Q: What does r2SCAN meta-GGA give for oxygen-doped 4H-SiC (P6_3mc) containing 3.0×10²¹ cm⁻³ of substitutional O_Si (6.25% of that sublattice) (periodic array of neutral dopants, site beside 4 C (quasi-cubic), at the undoped r2SCAN lattice, second-lowest competing form, moved to the site beside 4 C (hexagonal), site symmetry 3m) (remark: not checked against measurements)?
A: The energy relative to the preferred form with site symmetry m is 1.12 eV, the mean radius R1 of the first coordination shell of O is 2.087 Å, the shortest O nearest-neighbor distance is 1.445 Å, the longest bond length around O is 2.301 Å and the O off-center displacement is 0.40 Å.